Calculated properties

PBE gives orthorhombic ZnSiN2 (+0.75% [100] uniaxial strain) a hole effective mass (harmonic mean over directions) of 1.165 m_e.
PBE gives In2GaAlO6 (space group R3, rhombohedral) (biaxial ε∥ = +0.8%, (0001) plane) (remark: doubtful) a hole effective mass (harmonic mean over directions) of 2.027 m_e.
PBE gives InCu7O4 (space group C2/m, monoclinic) (biaxial ε∥ = +3.6%, (001) plane) a hole effective mass (harmonic mean over directions) of 1.305 m_e.
PBEsol predicts that sinoite (Si2N2O) (biaxial ε∥ = +3%, (100) plane) has a hole effective mass (harmonic mean over directions) of 2.317 m_e, an E_strained − E_unstrained of 18.87 meV atom⁻¹ and an average in-plane normal stress (+ tensile, − compressive) of 8.618 GPa.
r²SCAN gives ordered AlP0.75Sb0.25 (space group Cm, monoclinic) (remark: doubtful) a hole effective mass (harmonic mean over directions) of 0.301 m_e.
optB88-vdW gives CaFCl (space group P4/nmm, tetragonal) (biaxial ε∥ = +1.5%, (001) plane) (remark: doubtful) a hole effective mass (harmonic mean over directions) of 1.605 m_e.
AM05 predicts that BeCdZnSe3 (space group P3m1) has a hole effective mass (harmonic mean over directions) of 0.312 m_e.
PBE gives antifluorite Li2O (remark: doubtful) a hole effective mass (harmonic mean over directions) of 1.393 m_e.
r²SCAN predicts that ilmenite-type MnNiO3 (+4.5% [1-100] uniaxial strain) (remark: not the ground state; doubtful) has a hole effective mass (harmonic mean over directions) of 1.792 m_e.
PBE gives Ag3CuI4 (space group P-43m) a hole effective mass (harmonic mean over directions) of 0.476 m_e.
PBEsol gives SnMgGe2N4 (space group Cm, monoclinic) (+2.4% (001) biaxial strain, out-of-plane dimension fixed) (remark: doubtful) a hole effective mass (harmonic mean over directions) of 0.912 m_e.
PBEsol+D3(BJ) predicts that Cu2Se (space group Pn-3m, cubic) has a hole effective mass (harmonic mean over directions) of 0.664 m_e, an elastic stiffness coefficient c11 of 55.49 GPa, an elastic stiffness coefficient c12 of 62.09 GPa and an elastic stiffness coefficient c44 of -11.75 GPa. When Cu2Se (phase not stated) is measured, the hole mass is 0.5 m_e (300 K, approximate).
rev-vdW-DF2 gives ordered W0.5Mo0.5O3 (space group Pmn21, orthorhombic) (+2% (010) biaxial strain, out-of-plane dimension fixed) a hole effective mass (harmonic mean over directions) of 2.029 m_e, an E_strained − E_unstrained of 8.914 meV atom⁻¹ and an average in-plane normal stress (+ tensile, − compressive) of 5.683 GPa.
r²SCAN predicts that Mg2HfSiO6 (space group R3, rhombohedral) (remark: doubtful) has a hole effective mass (harmonic mean over directions) of 3.056 m_e.
r²SCAN gives Zr3N2O3 (space group Cmc21, orthorhombic) (remark: doubtful) a hole effective mass (harmonic mean over directions) of 1.844 m_e.
r²SCAN predicts that Pb3F5I (space group Cmc21, orthorhombic) (shear strain of +2.4% between the [010] and [100] directions) has a hole effective mass (harmonic mean over directions) of 1.519 m_e, an E_strained − E_unstrained of 0.097 meV atom⁻¹ and a shear stress τ of 0.132 GPa.